DFT results

- HfO₂ in the antipolar orthorhombic phase, space group Pbca (No. 61), stress-free: DFT (PBEsol) (remark: not checked against measurements) ΔE relative to the polar Pca2_1 phase -16.7 meV per formula unit
- HfO₂ + 6.25 at.% Al + 6.25 at.% Nb (cation basis), orthorhombic Pbca, antipolar, stress-free, one quasi-random Hf28Al2Nb2O64 cell: r2SCAN meta-GGA (remark: not checked against measurements) ΔE relative to the polar Pca2_1 phase 7.2 meV per formula unit
- barium-doped ZrO₂, antipolar orthorhombic phase (Pbca), 9.38% of cation sites doped, 4.69% of oxygen sites vacant as compensation, stress-free, one quasi-random Zr29Ba3O61 cell: HSE06 on r2SCAN+rVV10 geometries (remark: not checked against measurements; the polar phase is strongly distorted) ΔE relative to the polar Pca2_1 phase 1.3 meV per formula unit
- bismuth-doped Hf₀.₅Zr₀.₅O₂, antipolar orthorhombic phase (Pbca), 18.8% of cation sites doped, 4.69% of oxygen sites vacant as compensation, stress-free, one quasi-random Hf13Zr13Bi6O61 cell: r2SCAN+rVV10 (remark: not checked against measurements) ΔE relative to the polar Pca2_1 phase 2.1 meV per formula unit
- tetragonal (P42/nmc) HfO2 with Pb on 9.38% of the cation sites and compensating vacancies on 4.69% of the O sites, stress-free, one quasi-random Hf29Pb3O61 cell: DFT (PBEsol) (remark: the same calculation in r2SCAN+rVV10 missed its lab check; the tetragonal cell is distorted, and is tetragonal only on average) ΔE relative to the polar Pca2_1 phase -15.5 meV per formula unit
- lutetium-doped HfO₂, antipolar orthorhombic phase (Pbca), 18.8% of cation sites doped, 4.69% of oxygen sites vacant as compensation, stress-free, one quasi-random Hf26Lu6O61 cell: HSE06 on r2SCAN+rVV10 geometries (remark: not checked against measurements; the polar phase is strongly distorted; a more distorted form of the stress-free polar phase is lower) ΔE relative to the polar Pca2_1 phase -25.9 meV per formula unit
- non-polar orthorhombic (Pbcn) HfO2 with Zr on 75% of the cation sites, with the dopants filling adjacent cation planes in turn, normal to the polar phase's a axis, stress-free, Zr24Hf8O64 cell: r2SCAN+rVV10 (remark: not checked against measurements) ΔE relative to the polar Pca2_1 phase 99.8 meV per formula unit
- monoclinic (P21/c) ZrO2 with Ga on 6.25% of the cation sites, Sc on 6.25% of the cation sites and compensating vacancies on 3.12% of the O sites, stress-free, one quasi-random Zr28Ga2Sc2O62 cell: r2SCAN+rVV10 (remark: not checked against measurements; the polar phase is strongly distorted) ΔE relative to the polar Pca2_1 phase -29.4 meV per formula unit
- monoclinic (P21/c) HfO2 with Ce on 6.25% of the cation sites, stress-free, one quasi-random Hf30Ce2O64 cell: HSE06 on r2SCAN+rVV10 geometries (remark: not checked against measurements) ΔE relative to the polar Pca2_1 phase -56.1 meV per formula unit
- beryllium-doped ZrO₂, antipolar orthorhombic phase (Pbca), 9.38% of cation sites doped, 4.69% of oxygen sites vacant as compensation, stress-free, one quasi-random Zr29Be3O61 cell: r2SCAN meta-GGA (remark: not checked against measurements; a more distorted form of the stress-free polar phase is lower) ΔE relative to the polar Pca2_1 phase -24.3 meV per formula unit
- (Ca, Ta) co-doped monoclinic ZrO₂ (P21/c) with 3.12% Ca and 6.25% Ta on the cation sites, stress-free, one quasi-random Zr29Ta2CaO64 cell: DFT-LDA (remark: not checked against measurements) ΔE relative to the polar Pca2_1 phase -37.4 meV per formula unit
- Dy-doped monoclinic Hf₀.₅Zr₀.₅O₂ (P21/c) with Dy on 6.25% of cation sites and charge-compensating vacancies on 1.56% of O sites, stress-free, one quasi-random Hf15Zr15Dy2O63 cell: HSE06 on r2SCAN+rVV10 geometries (remark: not checked against measurements) ΔE relative to the polar Pca2_1 phase -57.9 meV per formula unit
- antipolar Pbca polymorph of Hf₀.₅Zr₀.₅O₂ containing 6.25% niobium in its cation sublattice and 3.12% nitrogen in its anion sublattice, stress-free, one quasi-random Hf15Zr15Nb2O62N2 cell: HSE06 on r2SCAN+rVV10 geometries (remark: not checked against measurements) ΔE relative to the polar Pca2_1 phase -8.6 meV per formula unit
- tetragonal (P42/nmc) ZrO2 with Lu on 18.8% of the cation sites and compensating vacancies on 4.69% of the O sites, stress-free, one quasi-random Zr26Lu6O61 cell: DFT (PBEsol) (remark: the same calculation in r2SCAN+rVV10 missed its lab check; the polar phase is strongly distorted; nearer to cubic than to tetragonal) ΔE relative to the polar Pca2_1 phase -60.3 meV per formula unit
- monoclinic P21/c ZrO₂, stress-free: r2SCAN meta-GGA (remark: not checked against measurements) ΔE relative to the polar Pca2_1 phase -50.4 meV per formula unit
- Hf₀.₅Zr₀.₅O₂ + 12.5 at.% Al + 12.5 at.% Nb (cation basis), orthorhombic Pbca, antipolar, stress-free, one quasi-random Hf12Zr12Al4Nb4O64 cell: DFT (PBEsol) (remark: not checked against measurements) ΔE relative to the polar Pca2_1 phase 20.3 meV per formula unit